Calculated properties

- Ge3SiO8 (Cmmm): DFT-r2SCAN maximum distance from Ge to its first-shell neighbors 1.914 Å
- BaPt2 (No. 227): DFT-r2SCAN electronic density of states near the Fermi level (within about 0.2 eV) 0.469 states/eV per atom, Hill shear modulus 40.53 GPa, Hill-averaged Young's modulus 108.6 GPa, elastic tensor component C11 160.7 GPa, elastic tensor component C12 88.66 GPa, elastic tensor component C44 43.86 GPa
- ordered Ba0.2Ca0.8VO3 (No. 1): PBE+U magnetic moment 0.12 μB per atom
- HfZr2CN2 (No. 12), biaxially strained by -0.5% in the (001) plane: PET-OMat-S (machine-learned potential) V/N 12.2 Å^3/atom
- GeBiSbTe4 (R3m), -1% biaxial strain in the (0001) plane: DFT-PBEsol (remark: doubtful) electronic density of states near the Fermi level (within about 0.2 eV) 0.239 states/eV per atom
- Sr2BiTaO6 (No. 123): DFT-PBE V/N 15.7 Å^3/atom
- ordered Cs3SI0.5Cl0.5 (No. 187): DFT-PBE V/N 54.3 Å^3/atom
- Zn6Te5Se (No. 157): DFT (LDA) harmonic mean of the directional hole effective masses 0.224 m₀
- RbSn2Sb3O12 (No. 148): MACE-MPA-0 (machine-learned potential) Hill shear modulus 21.67 GPa, Hill-averaged Young's modulus 52.21 GPa, elastic tensor component C11 43.59 GPa, elastic tensor component C12 9.29 GPa, elastic tensor component C13 23.27 GPa, elastic tensor component C33 94.67 GPa
- ordered W0.5Mo0.5Si2 (No. 65), biaxially strained by -1.5% in the (100) plane: PET-OMAD-S (machine-learned potential) (remark: without LO-TO splitting) highest Γ-point phonon frequency 445 cm-1
- WS3 (No. 130): PBE+D3(BJ) heat of formation -0.40 eV per atom
- ordered In0.25Ga0.5Al0.25Sb (No. 8): DFT-PBE (remark: doubtful: it includes the strain energy of another functional's geometry) heat of formation -0.11 eV per atom